Calculated properties

| Compound | Space group | System | Functional | Remark | Result | experimental value |
|---|---|---|---|---|---|---|
| CsSc3Te4 | R-3m, No. 166 | - | r²SCAN | - | shear modulus of elasticity 24 GPa; Young's modulus of elasticity 60 GPa | - |
| Sm3IrIn5 | P-62m, No. 189 | neutral missing indium atom (v_In) | r²SCAN | 4f moments left out | vacancy-induced change in total magnetic moment 0.00 Bohr magnetons | - |
| WAlB(0 1 0) surface | Cmcm, No. 63 | - | the study of adsorption in HSE06 (starting from r2SCAN's structures) | - | E_ads(H) from HSE06 -0.92 eV; ΔE_ads(CO) at the HSE06 level -2.26 eV; ΔE_ads(H) − ΔE_ads(CO) (HSE06) 1.34 eV | - |
| BaMgSn | P4/nmm, No. 129 | - | r²SCAN | - | magnetic moment 0.00 μB/atom | - |
| RbNaCaLu4O8 | Cmc2_1, No. 36 | - | r²SCAN | - | volume 14.1 Å^3/atom | - |
| Rh4InSn3 | R3 | - | r²SCAN | - | incompressibility 160 GPa | - |
| CsGaSe2-mC64(1 0 -1) surface | C2/c, No. 15 | - | r²SCAN | - | surface energy per unit area 0.31 J/m^2 | - |
| NaTe2 | I4/mcm | - | r²SCAN | - | volume 31.3 Å^3/atom | - |
| wurtzite AlAs | P63mc | - | G0W0 from r2SCAN (with r2SCAN's spin-orbit coupling added) | - | minimum vertical band gap from one-shot GW with spin-orbit coupling 2.84 eV; calculated difference between the direct and fundamental band gaps (G0W0+SOC) 0.17 eV | - |
| BaMg2Sb2 | P-3m1, No. 164 | - | r²SCAN | - | incompressibility 40 GPa | - |
| NbO | Pm-3m, No. 221 | - | r²SCAN | - | enthalpy of formation -2.23 eV per atom | formation enthalpy = -406 kJ/mol, or -2.1 eV/atom (defect NaCl type) |
| Bi7AsO12 | Pm, No. 6 | - | r²SCAN | - | enthalpy of formation -1.27 eV per atom | - |
| TlAuS2 | C2/m, No. 12 | - | HSE06 | - | magnetic moment 0.00 μB/atom | - |
| Zr2Ni3Si4(1 0 1) surface | Cmce, No. 64 | spin polarisation off | r²SCAN | - | surface energy per unit area 1.80 J/m^2 | - |
| Li2SnO3 | P3112 | - | r²SCAN | - | volume 9.6 Å^3/atom | - |
| RbKSn2 | I41/acd | - | the study of doping limits (r2SCAN+rVV10, against HSE06's band edges) | - | E_F − E_V at the p-type doping limit -0.57 eV; n-type doping limit (E_CBM − E_F) -0.40 eV | - |